First-principles data

PBE+D3(BJ) run on tantalum ditelluride (P63/mmc, #194), ultrathin sheet, 2 ML (remark: doubtful) finished: electron work function = 5.00 eV
PBEsol run on CrB-type calcium monosilicide (Cmcm, #63), (001) surface, 7.7-Å-thick slab finished: electron work function = 3.48 eV
r²SCAN run on TiIrSi2 (P21/m, #11), (001) surface, 6.0-Å-thick slab finished: electron work function = 4.99 eV
optB86b-vdW run on ordered Sn0.5Ge0.5Se2 (P2/m, #10), ultrathin sheet, 2 ML (remark: doubtful) finished: electron work function = 5.83 eV
PBE run on L10 NiFe (P4/mmm, #123), (101) surface, 4.1-Å-thick slab finished: electron work function = 4.76 eV
r2SCAN+rVV10 run on LaPd2Sb2 (P4/nmm, #129), (100) surface, 4.6-Å-thick slab finished: electron work function = 4.37 eV
PBE run on RuCuAl4 (I422, #97), (100) surface, 5.9-Å-thick slab finished: electron work function = 4.34 eV
optB88-vdW run on PbSi3C3Sn (R3m, #160), ultrathin sheet, 1 monolayer (remark: doubtful) finished: electron work function = 4.69 eV